Computed values

HfO2(-111) (monoclinic, clean surface), surface O atom (bonded to 2 Hf, and to C of the adsorbate; 0.1 Å above the adsorbate-free surface's top heavy atom) beside intact adsorbed hexafluorobutadiene, surface coverage 0.76 nm⁻² by r2SCAN on r2SCAN+rVV10 geometries (remark: at best metastable, as a reacted form is lower) -> Bader charge of O (ground state) -1.29 e, Bader charge of O (with the core hole, counting its charge) -0.76 e
amorphous In-Zn oxide (In:Zn = 2:1), O atom (bonded to 2 In and 2 Zn; 3.96 Å from the defect) at an O vacancy (charge +2; the missing O was bonded to 3 In and 1 Zn; nearest metals In at 2.3 Å, Zn at 2.4 Å, In at 2.7 Å, In at 2.8 Å and In at 3.0 Å) by r2SCAN (remark: not checked against measurements; a learned potential made the glass; includes a lasting rearrangement of the glass; without the cell's charged background, about 0.2 eV higher per unit of positive charge; with the core hole its sign may differ) -> initial-state O 1s binding-energy shift (relative to its element's mean in the defect-free film) 0.68 eV, initial-state O 1s binding-energy shift (relative to the same atom without the defect) 0.32 eV
reaction SiCl4* → SiCl3* + Cl* on Si-terminated PtSi(011) (axes b < a < c) precovered with 3.8 CH3 per nm², 1.58 nm² of surface per periodic cell by optB88-vdW//rev-vdW-DF2 (remark: the same calculation in rev-vdW-DF2 missed its lab check on clean surfaces' barriers; the saddle is mainly another motion than the bond's breaking) -> activation barrier from the adsorbed reactant 0.43 eV, energy of the transition state relative to the gas-phase reactant -0.16 eV
amorphous In-Ga mixed oxide with a molar In-to-Ga ratio of 1:5, O atom (bonded to 1 In and 2 Ga; 3.45 Å from the defect) at an O vacancy (charge +2; the missing O was bonded to 3 Ga; nearest metals Ga at 2.1 Å, Ga at 2.5 Å, Ga at 2.8 Å, Ga at 3.1 Å and Ga at 3.2 Å) by r2SCAN (remark: such values missed their lab check; a learned potential made the glass; the sign means little, as η is near 1) -> quadrupole coupling C_Q of ¹⁷O 5.31 MHz, field-gradient asymmetry η 0.90
reaction Co(acac)2* → Co(acac)* + acac* on Co/Si-terminated CoSi(100) precovered with 14.1 Si per nm², 1.56 nm² cell, acac: acetylacetonate by r2SCAN+rVV10//rev-vdW-DF2 (remark: the same calculation in rev-vdW-DF2 missed its lab check on clean surfaces' barriers; the surface itself rearranges; an adsorbed state may be short-lived; the energy of spin polarization is rev-vdW-DF2's; DFT didn't follow the whole path; the slab's lower magnetic state isn't used; may be off by tenths of an eV, from the treatment of spin; may be bound too weakly, as this method favours another spin) -> activation barrier from the adsorbed reactant 1.06 eV
fluorinated (-111)-oriented slab of monoclinic HfO2 with 18.3 × 10¹⁴ fluorine atoms per cm², reaction Hf(NMe2)2* + F* + HNMe2(g) → Hf(NMe2)3* + HF(g) at a top Hf atom (originally bonded to 6 F; already out on the surface, 6.3 Å from its lattice site), on a reconstructed surface, cell area 1.31 nm² by RPBE//r2SCAN+rVV10 (remark: not checked against measurements; includes a rearrangement of the surface; the last uptake includes an O atom's return to its site; the surface has many rebuilt forms, and lower ones may exist; the surface is metastable, as it has a lower form) -> reaction energy of the ligand's uptake 0.90 eV
tetragonal germanium(IV) oxide, Co_Ge defect, charge -2, spin 3/2, about D2h symmetry, nucleus: Ge with 6 O at 1.81 to 1.93 Å, 2.84 Å from the atom with the most spin, mean of 2 alike by HSE06 (remark: the isotropic part lacks core polarization) -> isotropic ⁷³Ge hyperfine coupling a 2.25 MHz, axial ⁷³Ge hyperfine coupling b (A∥ = a + 2b) -0.10 MHz
a-InGaZnO4 (6.9 OH/nm²), band of the skeletal bend at OH bonded to Ga and In (mixed with the skeletal bend at C bonded to three C and N; In-O stretch of OH bonded to Ga and In; one mode per cell) at the reacting site before the step O-H* + O-SiH2(NHtBu)* → (O)2SiH2* + tBuNH2 (earlier: SiH2(NHtBu)2 binds at O-H and loses NHtBu as tBuNH2), cell covering 1.2 square nanometres by rev-vdW-DF2 (remark: such values missed their lab check in r2SCAN+rVV10; one small patch, and a learned potential made the glass; less sure, as it couples to atoms that were held) -> harmonic wavenumber 354 cm-1
*Mo(CO)5 → *Mo(CO)4 + *CO on β-Mo2N(001) (Mo/N-terminated) by optB88-vdW//rev-vdW-DF2 (remark: the same calculation in rev-vdW-DF2 missed its lab check; only an estimate, as no saddle converged) -> activation barrier from the adsorbed reactant 0.10 eV
SiCl2(ads) on bare monoclinic-phase ZrO2(-111), molecular adsorbate, areal density 0.75 nm⁻² by rev-vdW-DF2//r2SCAN+rVV10 (remark: not checked against measurements) -> adsorption energy (negative if bound) -2.69 eV
AlP (F-43m) with Ge on 1.56% of the Al sites (3.8×10²⁰ cm⁻³), periodic array of neutral dopants, at the undoped r2SCAN lattice, no spin-orbit coupling by TASK on r2SCAN geometries (remark: not checked against measurements; dopant states pin the Fermi level, so the carrier count is an estimate) -> mean energy of the majority-spin Ge s level in the conduction band (above the valence band edge) 2.51 eV, bottom of the majority-spin Ge s level in the conduction band (above the valence band edge) 2.31 eV, top of the majority-spin Ge s level in the conduction band (above the valence band edge) 2.58 eV, filling of the majority-spin Ge s level in the conduction band 72 %, share on Ge of the majority-spin Ge s level in the conduction band 30 %
thermal ALD Co from (C5H5)Co(CO)2 and N2O on Co(0001) substrates, doses: 10 Pa for 2 s then 100 Pa for 10 s, with 5 s purges by a mean-field microkinetic model on rev-vdW-DF2 (worse than guessing on published processes) (remark: this model missed its lab check; may miss an oxide, with no Hubbard U; the model has no sink for the precursor's carbon, so any that stays limits growth; no growth of Co, with solid C favoured; that may be false, as this functional puts deposition too far uphill; not yet steady) -> net Co growth per cycle (200 °C) 0.0062 atoms/nm²
protolytic elimination of CH4 from In(CH3)(NH2)2 + NH3 to form In(NH2)3 in the gas phase by PBE0-D3(BJ)//ωB97X-D3(BJ) (remark: the same calculation in ωB97M-V missed its lab check on activation energies) -> activation enthalpy at 298 K (from separated reactants, singlet path) 92.7 kJ/mol
amorphous In-Zn mixed oxide with a molar In-to-Zn ratio of 1:2, Zn atom (bonded to 4 O; 3.18 Å from the defect) at interstitial H (charge -1; as H on metal; nearest metals Zn at 1.6 Å, Zn at 1.7 Å, Zn at 3.2 Å, Zn at 3.2 Å and Zn at 3.2 Å) by r2SCAN (remark: not checked against measurements; a learned potential made the glass; usually not the lowest form at this charge; without the cell's charged background, about 0.2 eV higher per unit of positive charge; with the core hole its sign may differ) -> initial-state Zn 1s binding-energy shift (relative to its element's mean in the defect-free film) -0.06 eV, initial-state Zn 1s binding-energy shift (relative to the same atom without the defect) -0.09 eV
[Pt(CH3N5)(OH)(H2O)2]⁺(aq) + CH2N5⁻(aq) ⇌ [Pt(CH2N5)2(H2O)2](aq) + H2O, ligand, in any protonation state: 5-aminotetrazolate by ωB97M-V/SMD//B3LYP-D4 with 12 explicit outer waters (remark: this method missed its lab check; the method's mean absolute error on like measurements is 2.5 log units) -> log10 of the binding constant at 25 °C 12.4, standard Gibbs energy of reaction at 25 °C -70.8 kJ/mol
a-InGaZnO (In:Ga:Zn = 2:1:3), Zn atom (bonded to 4 O; 3.67 Å from the defect) at an O vacancy with one H 3.7 Å away (charge +1; as H on metal; the missing O was bonded to 3 In and 2 Zn; the metals nearest to the vacant site are Zn at 2.2 Å, In at 2.2 Å, In at 2.3 Å, In at 2.5 Å and Zn at 2.5 Å) by HSE06 on r2SCAN geometries (remark: such values missed their lab check; a learned potential made the glass) -> quadrupole coupling C_Q of ⁶⁷Zn 26.1 MHz